Formula; Theory; Remark; Cross-layer diffusion barrier from the global-minimum site [eV]
single Ti atom on freestanding pristine monolayer GaSe; rev-vdW-DF2 on r2SCAN+rVV10 geometries; "not checked against measurements; the highest hop lies on one face, not in the crossing; a lower state that displaces an atom of the sheet isn't counted"; 1.47